Q: What does r2SCAN give for an O atom (bonded to 2 Ga and 1 Zn; to 1 Ga and 3 Zn without the defect; 1.74 Å from the defect) at an O vacancy (charge +2; the missing O was bonded to 1 In, 1 Ga and 1 Zn; nearest metals Ga at 2.0 Å, Zn at 2.1 Å, In at 2.3 Å, Ga at 2.6 Å and Ga at 3.3 Å) in low-density a-InGaZnO<sub>4</sub> (ρ = 5.53 g/cm³) (remark: such values missed their lab check; a learned potential made the glass; includes a lasting rearrangement of the glass)?
A: The ¹⁷O QCC (C_Q) is 5.28 MHz and the quadrupolar asymmetry parameter η<sub>Q</sub> is 0.34.

Task: estimate the ωB97X-D3(BJ) result for gaseous dmp⁻ (singlet, anion of: 3-dimethylaminopropyl radical).
Answer: minimum Hirshfeld charge on a single CH<sub>2</sub> group -0.66 e, highest net charge on an individual CH<sub>2</sub> group from Hirshfeld population analysis -0.02 e, net Hirshfeld charge on the N atom -0.20 e and Hirshfeld charge per CH<sub>3</sub> group 0.01 e

Task: estimate the HSE06 result for V_O + N near the interface of a-Al<sub>2</sub>O<sub>3</sub> on a-InGaZn<sub>4</sub>O<sub>7</sub> (in the amorphous Al<sub>2</sub>O<sub>3</sub>, 0.1 Å away from interface 1) (remark: one site in one model; a nearby site is lower; a lower state of another sort isn't counted; a lower structure may be missing; a lower electronic state wasn't relaxed; includes a wider rearrangement of the stack; not checked against measurements).
Answer: energy required to remove the N atom to a free atom, with the Fermi level at the VBM of amorphous InGaZn<sub>4</sub>O<sub>7</sub> 3.37 eV

Task: estimate the r2SCAN result for an O atom (bonded to 2 In, 1 Ga and 1 Zn; 2.66 Å from the defect) at an O vacancy (charge 0; the missing O was bonded to 2 In, 1 Ga and 1 Zn; nearest metals Ga at 1.3 Å, In at 2.0 Å, In at 2.4 Å, Zn at 2.5 Å and In at 3.5 Å) in In-Ga-Zn oxide (amorphous, 4:1:1 metal atomic ratio) (remark: such values missed their lab check; a learned potential made the glass).
Answer: ¹⁷O QCC (C_Q) -4.54 MHz and quadrupolar asymmetry parameter η<sub>Q</sub> 0.85

Q: What does rev-vdW-DF2 give for Mg_Sn in free-standing monolayer 1T-SnSe<sub>2</sub> (remark: not checked against measurements)?
A: The formation energy when neutral (from hcp Mg and α-Sn) is -0.44 eV.

Task: estimate the ωB97M-V//ωB97X-D3(BJ) result for the gas-phase dissociation TiCpH2⁺ (rearranged) → TiH2 + Cp⁺ (remark: not checked against measurements; unsure, as CCSD(T) disagrees).
Answer: fragmentation energy at 0 K 6.00 eV

Q: What does LAK give for O on N's site in a stack of amorphous Al<sub>2</sub>O<sub>3</sub> between TiN(001) electrodes with 5.2 more O per nm² (at interface 1, in the electrode monolayer next to the oxide, with 5 Ti–defect bonds, 8.6×10¹³ cm⁻²) (remark: one site in one model)?
A: The q<sub>B</sub>(O), the net Bader charge is -1.40 e.

Q: What does PBE0-D3(BJ)//ωB97X-D3(BJ) give for the gas-phase dissociative electron attachment e⁻ + TaOCl → TaCl + O⁻ (remark: not checked against measurements; a ground state's spin is unsure; lacks the spin-orbit correction)?
A: The thermodynamic threshold energy at 0 K is 6.85 eV.

Q: What does HSE06 give for an As_2O≡Ga• centre near the interface of Al<sub>2</sub>O<sub>3</sub> on cation-terminated In<sub>0.5</sub>Ga<sub>0.5</sub>As(001) (0.5 Å into the In0.5Ga0.5As from interface 2, the lower cation-terminated (001) face of In0.5Ga0.5As against Al2O3, total charge 0, reaction: among the atoms of Ga• + HF, a step that breaks In-As, In-F, Al-O and O-H and forms Ga-F, In-H and Al-F) (remark: one path at one site in one model; a more direct path may be much lower; the products have a lower arrangement; not checked against measurements)?
A: The activation energy of the reverse reaction is 0.31 eV.

Task: estimate the r2SCAN+rVV10//rev-vdW-DF2 result for CH<sub>3</sub>NH* dissociation to CH<sub>3</sub>N* + H* on the Al<sub>3</sub>Sc(111) surface exposing both Al and Sc (remark: the same calculation in rev-vdW-DF2 missed its lab check).
Answer: energy barrier for the surface reaction from the adsorbed initial state 0.84 eV

Q: What does transition-state theory on ωB97M-V//PBE0-D3(BJ) give for the gas-phase reaction SeH(NEtMe) → Se + HNEtMe (remark: not checked against measurements; the products need a change of spin)?
A: The log10 k∞ (s⁻¹) at 200 °C is -2.8, the log10 k∞ (s⁻¹) at 300 °C is 0.0 and the log10 k∞ (s⁻¹) at 400 °C is 1.9.

Task: estimate the harmonic transition-state theory on rev-vdW-DF2 result for the elementary step SiH<sub>4</sub>* + * → SiH<sub>3</sub>* + H* on Ru(10-15) (remark: this method missed its lab check on barriers; it probably has a faster way to split; no saddle, as the path falls straight to the products; a reactant or product has no intact minimum).
Answer: common logarithm of the rate constant of the back reaction in s⁻¹ per site, at 300 °C and unit coverages 10.2